compound, space group, case, functional, result
Mo6ScNa9O24, R-3, (01-12) facet, DFT-r2SCAN, surface energy 0.43 J/m2
Zn2ZrGe2, P-3m1, -, DFT-r2SCAN, mean ε2 of the transitions between bands from 800 to 2500 nm 24.0; mean absorption of a small sphere in water from 700 to 1350 nm 4.2 μm² per μm³; mean absorption of a small sphere in water from 400 to 700 nm 10.3 μm² per μm³
Th4SiBi3, P2/c, (010) facet, r²SCAN+rVV10, work function 3.67 eV
benjaminite (Bi7Ag3S12), -, -, r²SCAN+rVV10, shear modulus 20 GPa; Young's modulus 53 GPa
MgCdTe2, P-4m2, -, HSEsol, net moment 0.00 μB/atom
Si2Se, P2_12_12, -, HSE06+D3, net moment 0.00 μB/atom
Na5AsSe4Br2, Amm2, -, DD-RSH-CAM with spin-orbit coupling, calculated excess of the least direct gap over the band gap by DD-RSH-CAM 0.04 eV
Ru3YB2, P6/mmm, -, DFT-PBEsol, density 8.91 g/cm³; energy above competing phases -8 meV/atom; states at Fermi level 0.58 per eV per atom